Simulation summary

r²SCAN+rVV10 gives the reaction H2(g) + Cl* → H* + HCl(g) (exchange with a surface group; the molecule's H atom bonds to the surface group's Cl atom, and the rest of the molecule stays on the surface) at a surface In atom on otherwise unpassivated InSb(110) surface (neighbouring Sb atom carrying H, lateral cell area 1.80 nm²) (remark: not checked against measurements) an energy barrier measured from the adsorbed state of 1.01 eV, a transition state energy with respect to the isolated reactants of 0.92 eV, a reverse reaction barrier relative to the adsorbed product state of 0.11 eV and an overall energy barrier including desorption (largest rise from any state to a later one) of 1.40 eV. one-shot HSE06 on r²SCAN+rVV10 orbitals and geometries gives a free-standing (110) film of 6 cation layers cut from rutile (P42/mnm) TiO2 (2×1 cell, bare, doped with 2 Dy for Ti and 1 O vacancy per 38 Å² cell, dopants in the second cation layer) (remark: not checked against measurements) a solution energy (taking up bixbyite Dy2O3 and giving off rutile TiO2) of 0.440 eV per Dy. r²SCAN-D4//ωB97X-D3(BJ) predicts that gaseous Ni(OH)(dmap) (name: (1-dimethylamino-2-propoxo)(hydroxo)nickel) (remark: not checked against measurements) has a first vertical ionization energy of 7.76 eV, an adiabatic IE of 7.36 eV, an E(neutral) − E(anion) with both at the neutral equilibrium geometry of 0.26 eV, an adiabatic electron affinity EA_ad of 0.45 eV and a vertical detachment energy of the anion of 0.96 eV. r²SCAN+rVV10 predicts that the etch step (*O)SiF3 + Cl2(g) → *OCl + SiClF3(g) (Cl2 breaking the last Si-O back bond; once the site has reacted with 1 HF) on a-SiO2 with 4.1 surface OH sites per nm² (Si site with initial Si-F bond lengths of 1.56, 1.57 and 1.58 Å and Si-O of 1.59 Å, cleavage of the 1.59 Å bond, 1.45 nm² surface cell) (remark: not checked against measurements; one patch of a glass that a learned potential made; one site of one small amorphous model; the surface is metastable, as it has a lower form) has a reactant adsorption energy (negative if bound) of -0.42 eV, a ΣE(isolated products) − ΣE(isolated reactants) of 1.47 eV, a reaction energy before product desorption (relative to isolated reactants) of 1.04 eV and an energy required to desorb the volatile reaction product of 0.43 eV. HSE06 on r²SCAN geometries predicts that an O atom (bonded to 1 Ga and 2 Zn; to 2 Ga and 1 Zn without the defect; 3.11 Å from the defect) at an O vacancy (charge +2; the missing O was bonded to 1 Ga and 2 Zn; nearest metals Zn at 2.5 Å, Zn at 2.5 Å, Ga at 2.8 Å, Ga at 3.1 Å and Ga at 3.4 Å) in non-crystalline Ga-Zn oxide of metal composition Ga:Zn = 1:1 (remark: such values missed their lab check; a learned potential made the glass; includes a lasting rearrangement of the glass) has an electric quadrupole coupling constant C_Q of the O-17 nucleus of 5.73 MHz. r²SCAN+rVV10 predicts that a 3-atom cobalt cluster supported on β-Si3N4(10-10) bearing 4.5 NH2 and 4.5 NH per square nanometre (lowest-energy geometry found, no chemical reaction with the support) (remark: this method missed its lab check; may include a change of the surface itself; an atom lies within the surface; the flat form isn't level; the reference is hcp Co, though this method puts fcc lower) has a per-atom energy with the bulk metal as zero of 2.46 eV. RPBE//r²SCAN+rVV10 predicts that the reaction O-H* + Fe(iPr-amd)2 → O-Fe(iPr-amd)* + HiPr-amd (first ligand exchange; iPr-amd = N,N'-diisopropylacetamidinato) on hydroxylated α-Al2O3(0001), with 15.3 bridging OH per nm² (1.37 nm² cell) (remark: r2SCAN+rVV10 missed its lab check on barriers; crowded by its periodic images) has an energy barrier measured from the adsorbed state of 0.54 eV, a transition state energy with respect to the isolated reactants of 2.65 eV and a reverse reaction barrier relative to the adsorbed product state of 0.56 eV. DFT (r2SCAN) predicts that interstitial Zn in cubic Y2O3 (space group Ia-3) (in the lowest form on its migration path) (remark: not checked against measurements) has a lowest diagonal component of the elastic dipole tensor in its principal axes, for charge state +2 and a Fermi level at the valence band edge (positive if it swells the crystal) of 7.1 eV, an elastic dipole P_mid (intermediate eigenvalue, positive for outward expansion of the crystal), charge +2, EF = VBM of 9.5 eV and a highest elastic dipole principal value for the defect with charge +2, Fermi level at the top of the valence band (expansion positive) of 12.8 eV. DD-r²SCAN + one-dimensional multiphonon theory with HSE06 coupling gives a Zn substitutional complexed with C at an interstitial site in Si-I (total magnetization (μB): 0 for q = 0, 1 for q = -1, metastable minimum for q = 0) (remark: the same atoms are lower as another defect; from an extrapolated curve; other routes probably dominate; such values missed their lab check badly, and real capture can be far faster) a hole capture cross section by direct multiphonon emission at 300 K for the defect in charge state -1 of 6.4e-22 cm². r²SCAN ΔSCF on r²SCAN+rVV10 geometries gives a surface Pd atom (bonded to 9 Pd, and to N and Si of the adsorbate; 0.1 Å above the adsorbate-free surface's top heavy atom) beside reacted SiH(NMe2)3 (split into C6H18N3Si (on Pd) and H (on Pd)) on clean Pd(111) surface (surface concentration Γ = 0.95 nm⁻²) (remark: its lab check passed, but had no case like this; other products may be lower) a Pd 3d5/2 binding energy (referenced to the Fermi level, calibrated to one measured line) of 335.54 eV, a Pd 3d5/2 chemical shift referenced to the substrate's own Pd 3d5/2 line of 0.46 eV, an initial-state contribution to the substrate-referenced palladium 3d5/2 binding-energy shift of 0.40 eV and a ΔBE_final(Pd 3d5/2) vs. substrate peak of 0.06 eV. PBEsol on r²SCAN geometries gives an extra Co atom in amorphous As2Se3 (charge +1, mean over cells) (remark: the same calculation in r2SCAN missed its lab check; a learned potential made the glass; the guest binds to a flaw of the glass in some cells; a lower path may be missing) a ΔE‡ for 10 Å migration from the lowest-energy site of 1.05 eV. rev-vdW-DF2 gives the reaction O2* → 2 O* on Rh(211) precovered with 1.7 (Cp) per nm² (1.78 nm² cell) (remark: this method missed its lab check on clean surfaces' barriers; the search may have missed a lower arrangement of the layer; any barrier to entering the layer is left out) an energy of the activated complex relative to the reactant in the gas phase of -2.19 eV. HSE06 (partly with r²SCAN force constants) + T-matrix and Boltzmann transport predicts that Co on C's site in C (space group Fd-3m) (charge -2, 3 unpaired electrons, no free-carrier scattering) (remark: the same calculation in r2SCAN missed its lab check on dopants that give free carriers; leaves out scattering by the defect's spin or reorientation; rough, as it's largely extrapolated to long waves; from a small supercell, whose images affect the defect strongly) has a phononic thermal conductivity at 300 K with 1 × 10²¹ defects per cubic centimetre of 200 W/(m K). r²SCAN+rVV10 with HSE06 band edges + a polaron self-interaction correction gives F at an interstitial site in cubic ordered Mg0.75Cd0.25Te (space group P-43m, No. 215) (ordered phase of the alloy) (remark: a lower state may be missing; a charge may not be stable) a zero-phonon transition energy for electron capture by the q = 0 defect of 2.25 eV, a structural relaxation energy after a defect of charge 0 captures an electron of 0.34 eV, an avg. phonon energy (e⁻ capture at q = 0) of 25 meV, a lower limit on the Huang–Rhys factor for electron capture by a center of charge 0 of 13.5, a configuration-coordinate crossing-point barrier for electron capture by the 0 charge state of 2.66 eV and a PL FWHM (300 K, electron capture, initial charge 0) of 0.33 eV. DFT (r2SCAN) predicts that Ga on Zn's site in ZnTe (space group F-43m) (charge +1) has an onsite force constant Φii of the gallium atom along any direction of 7.6 eV/Å². r²SCAN + one-dimensional multiphonon theory with HSE06 coupling predicts that Fe on Si's site in 4H-SiC (space group P63mc) (on the hexagonal site of Si, net spin 5 μB at charge -1 and 4 μB at charge -2) (remark: one charge would lose its carrier to a band; such values missed their lab check badly, and real capture can be far faster) has an electron trapping cross-section at 300 K, direct multiphonon mechanism, trap charge -1 before capture of 8e-20 cm². HISS predicts that an O₂Si≡Si• centre near the SiO2/Si(110) interface (1.4 Å into the amorphous SiO2 from interface 1, total charge 0, reaction: Si-F + H2O → Si-OH + HF) (remark: one path at one site in one model; the products have a lower arrangement; not checked against measurements) has an energy difference between final and initial states, E_f − Ei of 1.07 eV. HSE06 ΔSCF on r²SCAN+rVV10 geometries predicts that an O atom (in C8H19O3Ti; bonded to H and Ti, and to Ti of the surface; donating an H bond to O) of the adsorbed product of the step O-Ti(OtBu)3* + H2O → O-Ti(OH)(OtBu)2* + tBuOH (earlier: Ti(OtBu)4 binds at O-H and loses OtBu as tBuOH) on OH-terminated anatase TiO2(001) (4.7 terminal OH nm⁻²) (surface concentration Γ = 0.78 nm⁻²) (remark: not checked against measurements; the real surface's full reconstruction is left out; the product may have lower forms) has an O 1s CLS relative to O coordinated to 2 H in an isolated H2O molecule of -2.90 eV. r²SCAN+rVV10 predicts that a surface O atom (bonded to H and Hf, and to In of the adsorbate; 0.1 Å above the adsorbate-free surface's top heavy atom) beside intact adsorbed InCl3 on hydroxylated (-111) surface of monoclinic HfO2 with 2.3 terminal and 2.3 bridging OH groups per nm² (surface concentration Γ = 0.76 nm⁻²) has a bond distance R(O–H) of 0.96 angstrom, a bond distance R(O–Hf) of 2.11 angstrom and an O–In bond length to the adsorbate of 2.12 angstrom. r²SCAN+rVV10 gives the Ruddlesden-Popper phase Sr4Zr3O10 (epitaxial (001) film, 0% in-plane biaxial strain, P21/c symmetry) (remark: not checked against measurements; the Ruddlesden-Popper cell can't hold tilts that may lower it) an E(strained) − E(stress-free) of 0.0 meV per formula unit and a ⟨σ∥⟩ (tension positive) of 0.0 GPa. PW6B95-D3(BJ)//ωB97X-D3(BJ) predicts that the gas-phase protolysis MoHCp(CO)3 + HCl → MoHCl(CO)3 + CpH (remark: the same calculation in ωB97M-V missed its lab check on activation energies) has an activation enthalpy ΔH‡ at 298 K for the singlet pathway from isolated reactants of 144.7 kJ/mol. DFT-PBEsol gives (Ga, Gd)-codoped AlN in the rocksalt structure (8.33% and 8.33% of cation sites, respectively) (cell and ions relaxed to zero stress, single Al40Ga4Gd4N48 SQS cell) (remark: the same calculation in r2SCAN+rVV10 missed its lab check) a ΔE vs. wurtzite (B4) of 322.6 meV per formula unit. rev-vdW-DF2 gives the saddle point for F migration into the Ni/Si-terminated (111) surface of NiSi (axes b < a < c, the most weakly bound atom of an adsorbed layer of 10.4 F atoms/nm² (8 per cell), with the others left on the surface, between its most stable site on the surface and that up to 2.15 Å deep) (remark: the saddle leads to a state with another adatom moved) a maximum displacement of a substrate atom due to all F atoms in the supercell of 1.02 angstrom and a F-induced host strain energy (supercell total for all F atoms) of 3.08 eV. r²SCAN+rVV10 predicts that α-In2Se3-type monolayer Ga2SSe2 (S-Ga-Se-Ga-Se, bottom to top) (polarization-flipped form, relaxed in-plane lattice, relative to polar (tetrahedral site at bottom)) (remark: not checked against measurements) has a relative energy (polar phase set to zero) of 31.55 meV per 5-atom cell. hybrid DFT (HSE06) predicts that a substitutional Al impurity at the Sn site complexed with a substitutional In impurity at the Sn site in rutile O2Sn (charge -1, spin 1/2, about Cs symmetry, nucleus: O with 1 Al at 2.06 Å, 1 Sn at 2.18 Å and 1 In at 2.31 Å, with the most spin) has a spin-up minus spin-down p occupation in the atom's PAW sphere of 0.713 electrons. DFT (r2SCAN) predicts that an additional B atom in a-TiSi (in one cell, at the most stable site, with nearby atoms Si 2.00, Si 2.04, Si 2.04, Ti 2.34, Ti 2.47, Ti 2.49, Ti 2.54, Ti 2.60, Ti 2.74 Å away) (remark: a learned potential made the glass) has a B Bader charge of -2.05 e, an approximate partial atomic volume of boron of 2.9 Å^3 and a largest displacement magnitude among host atoms (on Si) of 0.64 angstrom. DFT (r2SCAN) predicts that an In atom (bonded to 5 O; 3.41 Å from the defect) at two interstitial H from a split H2 (charge 0; as one H on metal and a hydroxyl; the metals nearest to either H are Zn at 1.6 Å, Zn at 1.7 Å, Zn at 2.5 Å, Zn at 2.5 Å and In at 2.7 Å) in non-crystalline In-Zn oxide of metal composition In:Zn = 1:3 (remark: not checked against measurements; a learned potential made the glass; includes a lasting rearrangement of the glass; with the core hole its sign may differ) has an In 1s BE shift (initial state only) vs. mean In BE of the defect-free film of 0.05 eV and an In 1s binding energy shift without final-state effects, relative to the same atom in the absence of the defect of -0.13 eV. r²SCAN+rVV10 gives Hf0.5Zr0.5O2:(Sc,W) in the polar Pca2₁ phase, on 12.5% and 6.25% of cation sites respectively (cell and ions relaxed to zero stress, single Hf13Zr13Sc4W2O64 SQS cell) an effective coordination number around W of 5.8, a mean bond length at W sites of 1.941 angstrom, an effective coordination number around O of 3.3 and a mean bond length at O sites of 2.113 angstrom. LAK on r²SCAN geometries gives an O atom (bonded to 1 In and 3 Zn; to 2 In and 1 Zn without the defect; 2.48 Å from the defect) at an O vacancy with one H 3.5 Å away (charge -1; as H on metal; the missing O was bonded to 2 In and 1 Zn; the metals nearest to the vacant site are In at 1.6 Å, Zn at 1.7 Å, Zn at 1.8 Å, In at 3.6 Å and Zn at 4.0 Å) in a-In–Ga–Zn–O with cation ratio In:Ga:Zn = 2:1:2 (remark: such values missed their lab check; a learned potential made the glass; metals trap two of the electrons, and in HSE06 such forms are almost never as stable as charge +1) an electric quadrupole coupling constant C_Q of the O-17 nucleus of 3.63 MHz. rev-vdW-DF2 predicts that EtCp release from Al(CH3CH(CH2)CH3)2(EtCp)* to Al(CH3CH(CH2)CH3)2* on RuAl(110) terminated by both Al and Ru, with the EtCp remaining adsorbed as EtCp* (remark: this method puts whole depositions too far uphill; an adsorbate's ring lies on the surface, and has nearly left its metal) has a reaction energy at infinite separation of the adsorbed species of -0.34 eV. DFT-PBEsol gives orthorhombic HfO2 (Pca21, No. 29) with 6.25% of its cations replaced by Y, one (001) cation plane being filled before the adjacent one is started, and 1.56% of its O sites left vacant to balance the charge (zero stress, Hf30Y2O63 supercell, homogeneous switching via Pbcm with O atoms crossing the cation planes) (remark: the same calculation in r2SCAN+rVV10 missed its lab check; real films switch at far lower fields) an intrinsic coercive field for forward switching, from the steepest slope of the energy path of 17.2 MV/cm and an Ec,int from the path's maximum slope, backward direction of 17.1 MV/cm. DFT (r2SCAN) gives a substitutional Si impurity at the Zr site complexed with a substitutional Si impurity at the Zr site in monoclinic O2Zr (space group P21/c, No. 14) (charge +1, C1 symmetry, atom: the defect's Si with the longer distance to its nearest O, with 6 O as neighbours) a largest principal self-force constant with all other atoms frozen of 24.8 eV/Å², an on-site force constant along the intermediate principal axis (all other atoms fixed) of 22.4 eV/Å² and a smallest eigenvalue of the on-site force-constant matrix with all other atoms held fixed of 14.9 eV/Å².